Within PBEsol, Ni3PdTi2HfAs4 (Pm) is found to have a wavenumber of the lowest-lying optical phonon at the Brillouin zone centre (negative if imaginary) of 94.08 1/cm.

Within HSE06, Sn3Ge3Se5Te (P4mm) (-0.8% biaxial strain in the (001) plane) is found to have a length of lattice vector a of 4.137 Å, a lattice parameter c of 17.96 Å, a ρ of 5.923 g cm⁻³, an avg. NN distance rNN of 2.731 Å, a minimum distance from Te to its nearest neighbors of 2.827 Å and a largest Te–ligand distance in the first coordination shell of 3.279 Å.

TaBi2NaO6 (R3) (R3 order with 46% unlike pairs) was studied in r²SCAN-L (remark: doubtful: it includes the strain energy of another functional's geometry), where its configurational energy relative to the ordered R3 structure containing 100% unlike pairs equals 39.82 meV per atom.

In5BeO8 (F-43m) was studied in N12, where its N(E) within ~0.4 eV of EF equals 0.117 states/eV per atom.

AlLiRb2H6 (Fm-3m) was studied in RPA@r²SCAN, where its formation enthalpy equals -0.3 eV per atom.

Within r2SCAN, SbInO3 (Cm) is found to have a strong optical absorption onset E_onset at 10 μm⁻¹ of 4.227 eV, a reflectance at 589 nm of 12.91 %, a n(589 nm) of 2.122, a k at 589 nm of 0.000, a n(193 nm) of 1.946 and a k at 193 nm of 1.054.

Within AM05+SOC, 1T-VSe2 (P-3m1) is found to have a N(E) within ~0.2 eV of EF of 0.589 states/eV per atom, a highest spin moment of any atom of 0.718 μB and a maximum absolute m_orb over all atomic sites of 0.008 μB.

AsCl3 (arsenic trichloride) (R-3) (at 4 GPa) was studied in rev-vdW-DF2, where its wavenumber of the lowest-lying optical phonon at the Brillouin zone centre (negative if imaginary) equals 77.47 1/cm.

Within HSE06, NiTmGe (P63/mmc) is found to have a calculated band gap Eg of 0.0 eV.

GaAu3Mg4 (R-3m) was studied in r²SCAN+rVV10 (remark: doubtful: it includes the strain energy of another functional's geometry), where its formation enthalpy equals -0.5 eV per atom.

ReTa2S6 (Cm) was studied in rVV10, where its formation enthalpy equals -1.0 eV per atom.

Within r2SCAN, AgAlSe2 (P3m1) is found to have a formation enthalpy of -0.6 eV per atom.